{"compound": "amorphous InGaZnO4 (cooled at 270 K/ps)", "system": "In atom (neighbours O at 2.12, 2.18, 2.22, 2.36 and 2.41 Å; H at 2.16 Å; nearest metal Ga at 2.93 Å; 2.11 Å from the defect) at an O vacancy holding one H (charge 0; as H on metal; the missing O was bonded to 1 In, 1 Ga and 2 Zn; nearest metals Zn at 1.7 Å, In at 2.1 Å, Ga at 2.3 Å, Zn at 2.4 Å and In at 3.4 Å)", "method": "HSE06 on r²SCAN geometries", "remark": "a learned potential made the glass; it may ionize in a larger cell; this form is never the stable one in HSE06", "net s spin on the atom (in its PAW sphere) [electrons]": 0.072, "net p spin on the atom (in its PAW sphere) [electrons]": 0.049, "net d spin on the atom (in its PAW sphere) [electrons]": 0.008}